Compound & Space group & Method & Result \\
\hline
In2Sn3Si2 & Pm & r²SCAN & net magnetic moment μ 0.00 μB/atom \\
CsCr3H10 & C2/m & r²SCAN & volume 13.0 A^3/atom \\
Ba6Ca3SiSb2N2 & P-3m1 & r2SCAN+rVV10 & volume 30.5 A^3/atom \\
Rh2Pd2CdZn3 & P4/mmm & r²SCAN & volume 14.3 A^3/atom \\
MoNi3As3 & Pbam & r2SCAN+rVV10 & net magnetic moment μ 0.00 μB/atom \\
Hf3WN6 & Cmc21 & r²SCAN & E_form -1.43 eV per atom \\
MnC6S(100) & Amm2 & r2SCAN+rVV10 & E_surf 0.16 J m-2 \\
hafnium dinitrate oxide (HfO(NO3)2) & Pnma & r2SCAN+rVV10 & E_form -1.31 eV per atom \\
La3Rh2Pt & P6322 & r²SCAN & ρ 8.89 g/cm³; energy above the convex hull of competing phases 10 meV per atom; crystal binding energy relative to isolated atoms 5.68 eV per atom; DOS at E_F 0.64 per eV per atom \\
LiBe2H3(BH4)2 & I-4 & r²SCAN & ρ 0.67 g/cm³; energy above the convex hull of competing phases 39 meV per atom; crystal binding energy relative to isolated atoms 3.12 eV per atom \\
NaFe4N4(100) & I4/m & r²SCAN & E_surf 1.12 J m-2 \\
Ga2Si2O7 & C2/m & r²SCAN & volume 10.4 A^3/atom \\
La2SnS & R-3m & r2SCAN+rVV10 & incompressibility 60 GPa \\
Li2Tc4O9(101) & C2/c & r²SCAN & E_surf 1.51 J m-2 \\
LaSbTe3 & Pnma & r2SCAN+rVV10 & E_form -0.95 eV per atom \\
Ca3NbO6 & P2_1 & r²SCAN & ρ 3.86 g/cm³; energy above the convex hull of competing phases 83 meV per atom; crystal binding energy relative to isolated atoms 5.97 eV per atom \\